At the DD-r²SCAN level, Pt_{Al} in α-aluminum oxide in R-3c, #167 (spin state with total moment 1 μB for defect charge +2 and 0 μB for defect charge +1) (remark: such values missed their lab check) shows a vertical emission energy if radiative (electron capture at charge +2) of 7.97 eV and a vertical photoionization energy (hole release from charge +2) of 2.18 eV.
At the DD-r²SCAN level, a nearest-neighbor O_{i}–W_{In} pair in IGZO in P2/m, #10 (cation-ordered structure, In site coordinated by 6 O, average distance 2.19 Å, total magnetic moment 0 μB for q = +3 and 1 μB for q = +2, metastable configuration for q = +3) (remark: a lower electronic state was found; one charge is never the lowest (negative U); such values missed their lab check) shows a vertical emission energy if radiative (electron capture at charge +3) of 0.49 eV and a vertical photoionization energy (hole release from charge +3) of 3.59 eV.
According to HISS, a nearest-neighbor F_{O}–C_{Si} pair in low quartz (silicon dioxide) (spin state with total moment 0 μB for defect charge +1 and 1 μB for defect charge 0, metastable form of the defect at charge +1) (remark: it has rearranged away from the named sites; such values missed their lab check) has a vertical emission energy if radiative (electron capture at charge +1) of 1.26 eV, a vertical photoionization energy (electron release from charge 0) of 6.03 eV, a vertical emission energy if radiative (hole capture at charge 0) of 2.94 eV and a vertical photoionization energy (hole release from charge +1) of 7.72 eV.
According to HISS, Os on Ti's site in tetragonal SrTiO3 in I4/mcm (net spin 1 μB at charge +3 and 2 μB at charge +2) (remark: depends on the cell's size; may include a distortion of the host itself; such values missed their lab check) has a vertical emission energy if radiative (electron capture at charge +3) of 1.95 eV, a vertical photoionization energy (electron release from charge +2) of 3.81 eV, a vertical emission energy if radiative (hole capture at charge +2) of 0.25 eV and a vertical photoionization energy (hole release from charge +3) of 2.11 eV.
According to hybrid DFT (HSE06), P on Si's site next to a vacancy of Si in 4H-SiC in P63mc (on the hexagonal site of Si and the quasi-cubic site of Si, net spin 2 μB at charge -1 and 1 μB at charge -2) (remark: such energies were too low in their lab check) has a vertical emission energy if radiative (electron capture at charge -1) of 0.51 eV, a vertical photoionization energy (electron release from charge -2) of 1.16 eV, a vertical emission energy if radiative (hole capture at charge -2) of 1.98 eV and a vertical photoionization energy (hole release from charge -1) of 2.63 eV.
At the DFT (r2SCAN) level, a nearest-neighbor As_{N}–As_{N} pair in wurtzite gallium(III) nitride (spin state with total moment 1 μB for defect charge +1 and 0 μB for defect charge 0) (remark: such energies were too low in their lab check) shows a vertical emission energy if radiative (electron capture at charge +1) of 1.03 eV, a vertical photoionization energy (electron release from charge 0) of 2.04 eV, a vertical emission energy if radiative (hole capture at charge 0) of 0.32 eV and a vertical photoionization energy (hole release from charge +1) of 1.33 eV.
According to hybrid DFT (HSE06), a nearest-neighbor In_{Si}–In_{Si} pair in diamond cubic silicon in Fd-3m, #227 (spin state with total moment 0 μB for defect charge 0 and 1 μB for defect charge -1) (remark: such energies were too low in their lab check) has a vertical emission energy if radiative (electron capture at charge 0) of 0.14 eV, a vertical photoionization energy (electron release from charge -1) of 0.51 eV, a vertical emission energy if radiative (hole capture at charge -1) of 0.63 eV and a vertical photoionization energy (hole release from charge 0) of 1.00 eV.
According to HISS, Nb_{Ga} in β-gallium(III) oxide in C2/m, #12 (Ga site in a shell of 6 O, mean radius 2.00 Å, charge states +2 and +1 with net moments of 0 μB and 1 μB respectively) (remark: such values missed their lab check) has a vertical emission energy if radiative (electron capture at charge +2) of 0.71 eV and a vertical photoionization energy (electron release from charge +1) of 3.07 eV.